Simulation summary

crystal, system, functional, remark, gallium-71 quadrupolar coupling C_Q [MHz]
amorphous InGaZnO4 (cooled at 3 K/ps), "Ga atom (bonded to 4 O; 3.85 Å from the defect) at an O vacancy holding one H (charge -1; as H on metal; the missing O was bonded to 2 In and 1 Ga; nearest metals Ga at 1.5 Å, In at 1.8 Å, In at 2.3 Å, Zn at 3.1 Å and Zn at 3.2 Å)", HSE06 on r2SCAN geometries, "such values missed their lab check; a learned potential made the glass; it may ionize in a larger cell; metals trap two of the electrons, and in HSE06 such forms are almost never as stable as charge +1", 24.1